Computed values

β-Ga2O3 [C2/m], Ge on Ga's site next to Mg on Ga's site, in its lowest form at each charge by r²SCAN (remark: not checked against measurements) → relaxation volume ΔV$_{rel}$ of the 0 charge state 1.7 Å^3, slope of the defect formation energy versus biaxial strain in the (001) plane (tensile positive) for charge state 0 -34 meV/%, formation energy change per unit tensile strain under [100] uniaxial stress, defect charge 0 -18 meV/%
BN [F-43m], B-site Mg ($\mathrm{Mg_{B}}$), in its lowest form at each charge by DD-r2SCAN (remark: not checked against measurements) → relaxation volume ΔV$_{rel}$ of the 0 charge state 9.9 Å^3, slope of the defect formation energy versus biaxial strain in the (001) plane (tensile positive) for charge state 0 -398 meV/%, lowest slope of formation energy vs. tensile strain among defect orientations, uniaxial stress along [110], charge 0 -218 meV/%, strain derivative of the defect formation energy for uniaxial stress along [110] (tensile strain positive), charge state 0, maximum over defect orientations -184 meV/%